DFT results

At the r²SCAN level, monoclinic CsNaSnSi5As4P2 [P21/m, #11] shows a volume of 28.1 Å³/atom.
According to r²SCAN+rVV10, the (190) surface of Mg4In5 [Cmmm] has a work function of 3.86 eV.
According to r²SCAN, triclinic Pt4Cu8Be36H [P1, #1] (without spin polarization) has a density of 6.16 g/cm³, a cohesive energy of 4.16 eV/atom and a states at Fermi level of 0.126 per eV per atom.
At the an optimally tuned hybrid with spin-orbit coupling level, orthorhombic In2SiO5 [Pnnm, #58] shows a theoretical band gap of 4.97 eV.
According to HSE, monoclinic AgGePH3Br3 [Pc, #7] has an energy of formation of -0.38 eV/atom.
According to r²SCAN, orthorhombic KBa3SiS3 [Pban, #50] has an energy of formation of -1.82 eV/atom.
According to r²SCAN+rVV10, orthorhombic Nb3Se8Br4 [Ccce, #68] has a volume of 26.7 Å³/atom.
According to derived from HSE06, and from the study of a defect (r²SCAN+rVV10, against HSE06's band edges), Li on Be's site in BePtBr6 [P1] has a distance of the dopant's acceptor level from the nearer band edge of 0.94 eV.
According to r²SCAN, monoclinic Y2Ta3Ge4 [P21/c, #14] has a volume of 18.6 Å³/atom.
At the HSE level, orthorhombic MgZn4Se5 [Pmn21, #31] shows a theoretical least direct gap of 2.35 eV.
According to optB88-vdW, MgAl2Te4 [R-3m] has a net moment of 0.00 μB/atom.
At the r²SCAN level, trigonal ThNi7 [P-3m1, #164] shows a shear modulus of 75 GPa and a Young's modulus of 196 GPa.